Simulation summary

Formula & Symmetry & Theory & Remark & Enthalpy of formation [eV per atom] \\
\hline
LaAuSe2 & Pnnm & PET-OMat-S (machine-learned potential) & - & -1.3 \\
CGe5 & P3m1 & DFT-HSE06 & doubtful: it includes the strain energy of another functional's geometry & 0.5 \\
Ba2Ca4P2SbAs & I4mm & SCAN & - & -1.2 \\
CuAu2Zn & P4/mmm & AM05 & - & -0.2 \\